Within AM05, Cr6AlP (space group Pm-3) (remark: doubtful: it includes the strain energy of another functional's geometry) is found to have a formation energy per atom of -0.3 eV atom⁻¹.
Within N12, ordered Cd0.2Hg0.8Se (space group #82) (-1.5% biaxial strain in the (001) plane) is found to have an energy relative to the unstrained structure of 1.807 meV per atom and a half-trace of the in-plane stress tensor (compression negative) of -0.630 GPa.
Within DFT-HSE06, MnNaKCl6 (space group #5) (spins parallel) is found to have a net spin moment of 0.3 μB/atom.
Within r²SCAN+D3(BJ), ReW2SSe5 (space group #8) (-3% biaxial strain in the (001) plane) is found to have a longest Re bond length in the first coordination shell of 2.521 Å and a (001) out-of-plane strain of 2.185 %.
vacancy-ordered double perovskite cesium zirconium iodide (on the lattice of Cs2UI6) was studied in DFT-PBEsol, where its mean nearest-neighbour distance equals 3.143 Å and its mean distance between the zirconium site and the 6 closest atoms equals 2.854 Å.
Within DFT-PBEsol, Fe4CoNi2 (space group Fmm2) (+2% biaxial strain in the (001) plane) is found to have a net spin moment of 1.9 μB/atom.
NiPd3Mn2 (space group #12) (-1.6% uniaxial strain along [010]) was studied in PBEsol+DMFT, where its largest paramagnetic-state d-shell local moment at long times equals 4.002 μB and its largest instantaneous d-shell magnetic moment equals 4.087 μB.
Within DFT (LDA), MoIr2 (space group P6/mmm) (remark: doubtful: it includes the strain energy of another functional's geometry) is found to have a formation energy per atom of -0.1 eV atom⁻¹.